Computed values

r²SCAN gives NaTlS (space group Pnma) a calculated density of 5.78 g/cm3, an energy relative to the most stable decomposition products of 49 meV atom⁻¹ and an atomization energy per atom of 2.84 eV per atom. r2SCAN+rVV10 gives rhombohedral Co4Sb9As3 (space group R3, #146) a calculated density of 7.54 g/cm3, an energy relative to the most stable decomposition products of 29 meV atom⁻¹ and an atomization energy per atom of 3.56 eV per atom.